Calculated properties

PBEsol on rescaled r2SCAN geometries gives a free-standing 0.83 nm diameter [100] nanowire of IrAl (Pm-3m) (12 atoms per repeat, as Al6Ir6) (remark: this method missed its lab check on elements' work functions) a work function of 4.55 eV.
ωB97M-V//ωB97X-D3(BJ) predicts that the gas-phase dissociative ionization e⁻ + Al(MeCp)Me → Al(MeCp) + CH3⁺ + 2 e⁻ (remark: not checked against measurements) has a thermochemical threshold energy at 0 K of 10.69 eV.
detailed balance with unit sticking on optB88-vdW//rev-vdW-DF2 gives adsorbed SiF(CH<sub>3</sub>)<sub>3</sub> on Ru(0001) (remark: the same calculation in rev-vdW-DF2 missed its lab check on binding energies) a log10 of the desorption rate constant in s⁻¹ (200 °C) of 10.1, a log10 of the desorption rate constant in s⁻¹ (300 °C) of 11.0 and a log10 of the desorption rate constant in s⁻¹ (400 °C) of 11.6.
LAK predicts that O on N's site in a stack of amorphous ZrO2 between TiN(001) electrodes (in the electrode's outer plane at interface 1, at a site bonded to 5 Ti, 8.6×10¹³ per cm²) (remark: one site in one model) has a Bader charge of the O atom of -1.44 e.
transition-state theory on optB88-vdW//r2SCAN+rVV10 predicts that the reaction O-H* + Hf(MeCp)2Me2 → O-Hf(MeCp)2Me* + CH4 (Hf(MeCp)2Me2 = dimethylbis(methylcyclopentadienyl)hafnium) on a-HfO<sub>2</sub> (6.7 OH/nm²) (1.19 nm² surface unit cell, gas-phase pressure of 10 Pa) (remark: not checked against measurements; one patch of a glass that a learned potential made) has a Arrhenius activation energy of desorption of the gaseous product (250 °C) of 0.22 eV and a log10 of the rate constant of desorption of the gaseous product in s⁻¹ (250 °C) of 10.8.
LAK on r2SCAN geometries gives a Zn atom (neighbours O at 1.83, 1.90 and 2.03 Å; H at 1.68 Å; nearest metal Zn at 2.71 Å; 1.68 Å from the defect) at interstitial H (charge 0; as H on metal; nearest metals Zn at 1.7 Å, Zn at 1.8 Å, Zn at 3.0 Å, Zn at 3.1 Å and Zn at 3.3 Å) in amorphous Ga-Zn oxide (Ga:Zn = 1:5) (remark: a learned potential made the glass; the isotropic part lacks core polarization; this form is never the stable one in HSE06) an isotropic ⁶⁷Zn hyperfine coupling of -64.0 MHz, a principal ⁶⁷Zn hyperfine value (smallest in size) of -51.0 MHz, a principal ⁶⁷Zn hyperfine value (middle in size) of -56.0 MHz and a principal ⁶⁷Zn hyperfine value (largest in size) of -86.0 MHz.
PBE0-D3(BJ)//ωB97X-D3(BJ) predicts that the gas-phase reaction MoCl5 + cyclo[CH2SiH2CH2SiH2] → Mo(CH2SiH2CH2SiH2Cl)Cl4 (second reactant: a molecular model of a carbosilane ring of two Si; surface modeled: a low-k organosilicate) (remark: not checked against measurements) has a reaction enthalpy at 298 K of -124.4 kJ/mol.
r2SCAN+rVV10 predicts that polar orthorhombic (Pca21) ZrO2 (stress-free) (remark: not checked against measurements) has a mean optical permittivity of 5.06.